First-principles data

SrMgPdAg (R3m, rhombohedral) by SevenNet-l3i5 (machine-learned potential) (remark: without LO-TO splitting) -> top optical phonon 236 cm⁻¹
Ag2MnSbSe4 (Pmn2_1, orthorhombic) by MACE-MPA-0 (machine-learned potential) -> bulk modulus 40 GPa
InMnF3 (P-1), Bi substituting for Mn, 1 in 6 by DFT (LDA) (remark: not the ground state) -> calculated widest gap near the Fermi level 0.504 eV, calculated gap between filled and empty levels 0.000 eV
orthorhombic lanthanum tantalate(110), 7.6 Å film by hybrid DFT (HSE06) -> mean distance to the nearest neighbour 1.977 Å, distance between the film's outermost nuclei 7.042 Å, shortest distance between two atoms 1.817 Å
TaNb2Mn3 (P4/mmm) by DFT (r2SCAN) -> density of states within about 0.2 eV of the Fermi level 0.282 states/eV per atom
NiPdZn10 (Imm2, orthorhombic) by DFT (r2SCAN) -> mean distance from Ni to its 12 nearest neighbours 2.636 Å
Ru2CoNi2Al5 (P4/mmm) by GAM -> density of states within about 0.4 eV of the Fermi level 0.519 states/eV per atom, spin polarisation near the Fermi level 2.86 %, largest spin moment on one atom 0.625 μB
IrCo2NiAl4 (R-3m) by PBEsol+DMFT -> largest lasting moment of a d shell in the paramagnet 0.347 μB, largest instantaneous moment of a d shell 1.351 μB